Calculated properties

TiPt5Ga [P4/mmm] | DFT-r2SCAN | transition temperature T$_{c}$ calculated with μ* set to 0.10: 0.00 K | transition temperature T$_{c}$ calculated with μ* set to 0.16: 0.00 K
La4Co3FeO12 [P-1] | r2SCAN+U (remark: without LO-TO splitting) | top zone-centre optical mode: 680 cm-1
Sr$_{2}$C$_{3}$ [#43] | DFT-r2SCAN (remark: without LO-TO splitting) | top zone-centre optical mode: 1699 cm-1
wurtzite-stannite CdCu$_{2}$GeS$_{4}$ [#31] | HSE06 with spin–orbit coupling | undoped Seebeck coefficient at 900 K: -658 μV K⁻¹